DFT results

Q: What does r2SCAN+rVV10 give for a surface O atom (bonded to Si, and to Si of the adsorbate; 0.3 Å below the adsorbate-free surface's top heavy atom) beside the adsorbed product of the step O-SiHMe2* + O3 → O-SiMe2(OOOH)* (earlier: SiH2Me2 binds at O-H and loses H as H2) on (101) surface of α-cristobalite SiO2 with a single-silanol density of 4.9 nm⁻² (areal coverage of 0.61 per square nanometer) (remark: the product may have lower forms)?
A: The bond length O-Si is 1.61 Å and the bond length O-Si (to the adsorbate) is 1.65 Å.